compound & symmetry & case & method & remark & result \\
\hline
bare W(110) slab & - & reaction SiH2(NEt2)2 → SiH(NEt2)2* + H* (SiH2(NEt2)2 = bis(diethylamino)silane) at a full inhibitor layer of aniline (bound by aniline → C6H6N* + ½ H2; 2.0 per nm²), less one molecule per cell,, 1.48 nm² cell & optB88-vdW//r2SCAN+rVV10 & not checked against measurements & transition-state energy referenced to the reactants at infinite separation -3.45 eV; reaction barrier from the adsorbed state 0.15 eV; ΔETS, inhibited minus uninhibited surface, each at its best site -0.16 eV; E(adsorbed products) − E(separated reactants) -3.64 eV \\
H transfer from adsorbed Mo(N(CH3)2)4 to the surface to form Mo(CH3NCH2)(N(CH3)2)3* + H* on Mo(110) already covered with 9.1 C atoms/nm² & - & 1.75 nm² cell & RPBE//rev-vdW-DF2 & this method puts whole depositions too far uphill; the surface itself rearranges; the layer rearranges into a lower form than its reference; it may split as it lands; the layer has a lower arrangement that the search missed; may include a further rebuilding of the surface & ΔEr (each adsorbed species calculated separately) -1.20 eV \\
underdense amorphous InGaZnO4 of density 5.53 g/cm³ & - & O atom (bonded to 3 In and 1 Zn; 2.95 Å from the defect) at interstitial H (charge +1; as a hydroxyl; nearest metals Zn at 2.5 Å, Ga at 2.7 Å, In at 2.8 Å, Zn at 2.9 Å and Zn at 3.0 Å) & DFT (r2SCAN) & such values missed their lab check; a learned potential made the glass & ¹⁷O quadrupolar coupling constant C_Q -2.72 MHz; asymmetry parameter of the nuclear quadrupole interaction 0.67 \\
the gas-phase ion-pair formation e⁻ + SiMe2(OEt)2 → SiMe2(OEt)⁺ + OEt⁻ + e⁻ & - & - & r2SCAN-D4//ωB97X-D3(BJ) & not checked against measurements & 0 K thermochemical threshold energy 9.31 eV \\
a-In–Ga–Zn–O with cation ratio In:Ga:Zn = 1:4:1 & - & Zn atom (bonded to 4 O and 1 H; to 4 O without the defect; 1.71 Å from the defect) at interstitial H (charge -1; as H on metal; nearest metals Ga at 1.5 Å, Zn at 1.7 Å, Ga at 2.9 Å, Ga at 3.3 Å and Ga at 3.4 Å) & DFT (r2SCAN) & such values missed their lab check; a learned potential made the glass; usually not the lowest form at this charge & ⁶⁷Zn quadrupolar coupling constant C_Q 7.8 MHz; asymmetry parameter of the nuclear quadrupole interaction 0.79 \\
B-O bond-breaking reaction in wet etching of borosilicate glass (modeled as a B(OH)F-OSi(OH)3 cluster) by aqueous H3PO4 & - & 3 further explicit waters, etchant at 1 mol/L, associative path & r2SCAN-D4/SMD//B3LYP-D4 & this method missed its lab check & overall free-energy barrier ΔG‡ (25 °C, largest climb from the reactants or any earlier minimum) 44.3 kJ mol⁻¹; common logarithm of the transition-state theory (TST) rate per bond per second in 1 molar etchant at 25 °C 5.0 \\
wz-AlN with Ge and compensating vacancies on 6.25% and 2.08% of the cation lattice sites, respectively & - & stress-free, one quasi-random Al44Ge3N48 cell, uniform polarization reversal through the layered hexagonal structure & DFT-PBEsol & the same calculation in r2SCAN+rVV10 missed its lab check; real films switch at far lower fields & intrinsic coercive field from max. dE/dP along the path, forward switching 26.9 MV/cm; backward intrinsic coercive field (maximum-slope estimate from the switching path) 26.8 MV/cm \\
layered hexagonal AlN (layers constrained to be planar) with 25% of the cations replaced by In atoms that fill adjacent basal planes one after another & - & stress-free, Al36In12N48 cell & DFT-PBEsol & not checked against measurements & unit-cell dimension a 3.444 Å; lattice constant c 4.393 Å \\
gas-phase dissociative ionization e⁻ + CoCp(PH3) → CoCp⁺ + PH3 + 2 e⁻ & - & - & ωB97M-V//ωB97X-D3(BJ) & not checked against measurements & 0 K thermochemical threshold energy 8.16 eV \\
adsorbate-free TiN(100) & - & ordered monolayer of the thiol C6H6S (R-SH → RS* + ½ H2, R = phenyl) & BEEF-vdW on rev-vdW-DF2 geometries & not checked against measurements; a small difference, which magnifies errors & reaction energy per additional molecule as coverage goes from 3.20 to 3.74 nm⁻² (negative if favourable) -1.0 eV; reaction energy per additional molecule as coverage goes from 3.74 to 4.48 nm⁻² (negative if favourable) 0.3 eV \\
Se diffusion along the Σ9 (221)[1-10] symmetric tilt grain boundary in fcc Ag & - & - & DFT (r2SCAN) & this method missed its lab check & energy difference between substitutional Se and the most stable state of Se there 0.00 eV; relative energy of the substitutional Se–vacancy pair on Ag sites, referenced to the most stable Se state there 0.34 eV; Se interstitial(cy) energy relative to the Se ground-state configuration there 0.58 eV \\
strontium-doped HfO2, antipolar orthorhombic phase (Pbca), 3.12% of cation sites doped, 1.56% of oxygen sites vacant as compensation & - & clamped to the polar phase's (111) plane at 0% biaxial strain, in its own lowest orientation, one quasi-random Hf31SrO63 cell & DFT (r2SCAN) & not checked against measurements & shortest axis of the pseudocubic unit cell 5.027 Å; bpc (apc ≤ bpc ≤ cpc) 5.088 Å; largest pseudocubic lattice parameter 5.252 Å \\
h-BN & P63/mmc & vacancy of B, at the measured lattice, charge -2, spin 1/2, about Cs symmetry, nucleus: B with 3 N at 1.43 to 1.45 Å, 3.78 Å from the atom with the most spin, mean of 2 alike & hybrid DFT (HSE06) & in a test radical the isotropic part was over 25% off the all-electron value & ¹¹B isotropic HFCC 2.02 MHz; b(¹¹B) (A∥ = a + 2b) 0.53 MHz \\
the gas-phase dissociative electron attachment e⁻ + GeCp(OH) → GeCp + OH⁻ & - & - & CCSD(T)//ωB97X-D3(BJ) & not checked against measurements & 0 K thermochemical threshold energy 2.60 eV \\
adsorbed Cu6 cluster on fully H-capped 4H-SiC(0001) (one Si–H bond per top-layer Si) & - & unreacted with the surface & r2SCAN+rVV10 & this method missed its lab check; rests on an intact structure that is metastable against reacting with the surface & energy of the heaped or upright form less the flat-lying form -0.20 eV \\
rs-Zn0.67Mg0.33O with 8.33 cation% Be & - & stress-free, one quasi-random Zn28Mg16Be4O48 cell & DFT-PBEsol & not checked against measurements & unit-cell dimension a 4.233 Å \\
non-crystalline Ta2O5 with 4.7 surface OH groups per square nanometer & - & reaction O-H* + MoOCl4 → O-MoOCl3* + HCl, 1.27 nm² cell, gas at 10 Pa & transition-state theory on HSE06-D3(BJ)//r2SCAN+rVV10 & not checked against measurements; one patch of a glass that a learned potential made; other bonds change too; the slab has a lower form & activation energy from the local Arrhenius slope for gaseous product desorption at 250 °C 0.44 eV; base-10 logarithm of the product desorption rate constant in s⁻¹ at 250 °C 10.8 \\
gas-phase dissociative ionization e⁻ + Si(O)MeF → Si(O)Me⁺ + F + 2 e⁻ & - & - & ωB97M-V//ωB97X-D3(BJ) & not checked against measurements & 0 K thermochemical threshold energy 14.52 eV \\
exchange reaction WF6(g) + Al(CH3)2Cl(g) → WClF5(g) + Al(CH3)2F(g) & - & - & PW6B95-D3(BJ)//ωB97X-D3(BJ) & not checked against measurements & ΔHTS (298 K, singlet, step 1 of 2, vs. separated reactants) -2.7 kJ mol⁻¹ \\
orthorhombic disilicon dinitride oxide & Cmc21, No. 36 & silicon-site cobalt & DFT (r2SCAN) & - & distance between Co and its nearest neighbor O in the -2 charge state 1.86 Å; off-center distance of the Co dopant, charge state -2 0.13 Å \\
added chlorine atom in amorphous TaN & - & in one cell, at the most stable site, with nearby atoms Ta 2.37, Ta 2.46, Ta 2.55, N 2.64, N 2.68 Å away & DFT (r2SCAN) & a most stable site has a host atom moved to another place, and a lower one may have been missed; a learned potential made the glass & Bader charge on Cl -0.68 e; approximate partial atomic volume of chlorine 18.8 Å3; maximum host-atom displacement d_max (found for nitrogen) 2.18 Å \\
amorphous In-Ga-O with In:Ga = 1:2 & - & O atom (bonded to 3 Ga; 2.57 Å from the defect) at an O vacancy holding two H (charge 0; as two H on metals; the missing O was bonded to 4 Ga; nearest metals Ga at 1.6 Å, Ga at 2.1 Å, Ga at 2.3 Å, Ga at 2.3 Å and Ga at 3.2 Å) & LAK on r2SCAN geometries & such values missed their lab check; a learned potential made the glass & ¹⁷O quadrupolar coupling constant C_Q 5.00 MHz \\
tetragonal TiAlN2 & I41/amd, No. 141 & vacancy-assisted diffusion of substitutional ruthenium on nitrogen sites, an ordered alloy & optB86b-vdW on r2SCAN geometries & the same calculation in r2SCAN missed its lab check; a lower path may be missing; diffusion in real samples may be far faster & activation energy of diffusion with equilibrium vacancies, referenced to N2 6.35 eV \\
gas-phase reaction MoCl4 + N2H4 → Mo(NH2NH)Cl3 + HCl & - & - & PBE0-D3(BJ)//ωB97X-D3(BJ) & the same calculation in ωB97M-V missed its lab check on activation energies; the saddle lies below the separated products & activation enthalpy ΔH‡ at 298 K for the triplet pathway from isolated reactants -28.0 kJ mol⁻¹ \\